{"formula": "surface reaction CH3OH* → CH2OH* + H* on the (111) face of rhodium at an initial methylcyclopentadienyl (MeCp) coverage of 1.9 nm⁻²", "case": "1.57 nm² of surface per periodic cell", "xc": "RPBE//rev-vdW-DF2", "remark": "it binds differently on the clean surface; the clean surface's cell may differ in width", "change in apparent activation energy relative to the clean surface, both measured from the gas phase [eV]": 0.12}